{"compound": "the gas-phase dissociative ionization e⁻ + Mo(iPr)F5 → Mo(iPr)F4⁺ (as loosely held pieces) + F + 2 e⁻", "method": "ωB97M-V//ωB97X-D3(BJ)", "remark": "not checked against measurements; a ground state's spin is unsure; DFT may falsely share the charge between the ion's pieces", "thermochemical threshold at 0 K [eV]": 11.75}
{"compound": "gas-phase dissociative electron attachment e⁻ + Hf(SiH3)(OMe)3 → Hf(OMe)3 + SiH3⁻", "method": "B2GP-PLYP-D3(BJ)//ωB97X-D3(BJ)", "remark": "not checked against measurements", "thermochemical threshold at 0 K [eV]": 1.71}
{"compound": "gas-phase dissociative ionization e⁻ + GaF3(OMe2) → GaF3 + Me2O⁺ + 2 e⁻", "method": "r2SCAN-D4//ωB97X-D3(BJ)", "remark": "not checked against measurements", "thermochemical threshold at 0 K [eV]": 10.79}
{"compound": "the gas-phase dissociative ionization e⁻ + TiF3Cl → TiF2Cl + F⁺ + 2 e⁻", "method": "PBE0-D3(BJ)//ωB97X-D3(BJ)", "remark": "not checked against measurements", "thermochemical threshold at 0 K [eV]": 22.90}
{"compound": "ion-pair production in the gas phase (e + GaHI2 → GaHI⁺ + I⁻ + e)", "method": "r2SCAN-D4//ωB97X-D3(BJ)", "remark": "not checked against measurements", "thermochemical threshold at 0 K [eV]": 7.30}
{"compound": "electron-induced loss of a singly charged hydrogen cation from gas-phase SiHFBr2 leaving neutral SiFBr2 and 2 free electrons", "method": "B2GP-PLYP-D3(BJ)//ωB97X-D3(BJ)", "remark": "not checked against measurements", "thermochemical threshold at 0 K [eV]": 17.37}
{"compound": "ion-pair production in the gas phase (e + MnBr2 → MnBr⁺ + Br⁻ + e)", "method": "r2SCAN-D4//ωB97X-D3(BJ)", "remark": "not checked against measurements", "thermochemical threshold at 0 K [eV]": 8.42}
{"compound": "electron-induced loss of a singly charged oxygen cation from gas-phase RuO3 leaving neutral RuO2 and 2 free electrons", "method": "CCSD(T)//ωB97X-D3(BJ)", "remark": "not checked against measurements; some of this molecule's thresholds have a large triples correction", "thermochemical threshold at 0 K [eV]": 18.08}
{"compound": "gas-phase dissociative electron attachment e⁻ + AuMe(C2H4) → Au(C2H4) + CH3⁻", "method": "PBE0-D3(BJ)//ωB97X-D3(BJ)", "remark": "not checked against measurements", "thermochemical threshold at 0 K [eV]": 3.34}
{"compound": "gas-phase DEA reaction GeH2(AsH3) + e⁻ → GeH(AsH3) + H⁻", "method": "CCSD(T)//ωB97X-D3(BJ)", "remark": "not checked against measurements", "thermochemical threshold at 0 K [eV]": 2.23}
{"compound": "gas-phase dissociative ionization e⁻ + YMe → Y⁺ + CH3 + 2 e⁻", "method": "B2GP-PLYP-D3(BJ)//ωB97X-D3(BJ)", "remark": "not checked against measurements; a ground state's spin is unsure", "thermochemical threshold at 0 K [eV]": 8.97}
{"compound": "gas-phase dissociative ionization e⁻ + AsCl2(NEt2) → AsCl2 + NEt2⁺ (rearranged) + 2 e⁻", "method": "ωB97M-V//ωB97X-D3(BJ)", "remark": "not checked against measurements", "thermochemical threshold at 0 K [eV]": 7.61}